1. barium zirconium titanium oxide Ba<sub>2</sub>ZrTiO<sub>6</sub> [P4/mmm], +0.75% [110] uniaxial strain: MACE-MPA-0 (machine-learned potential) volume 14.4 Å³/atom